DFT results

With r2SCAN, we obtain for NaAgHgGeSSe3 [P1] (+2% biaxial strain in the (010) plane, other dimensions held) a strain energy of 4.914 meV atom⁻¹ and an average of the two in-plane principal stresses (tension taken as positive) of 1.464 GPa.

Calculations on AlSe [R3m] with RS-DDH yield a calculated E_g^dir of 3.055 eV.

Calculations on SrCdBiF [P4/nmm] (+2% uniaxial strain along [110], other dimensions held) with PET-OMat-S (machine-learned potential) yield a lowest optical phonon frequency at Γ (imaginary shown as negative) of 40.17 cm⁻¹.

Calculations on Nb₇Mo [I4/mmm] with HSEsol yield a density of states N(E) averaged over approximately E_F ± 0.2 eV of 1.019 states/eV per atom.